- adsorbed Fe cluster of size n = 5 on Ag(111), unreacted with the surface: r2SCAN+rVV10 (remark: this method missed its lab check) total energy difference, heaped or upright configuration minus flat-lying configuration -0.48 eV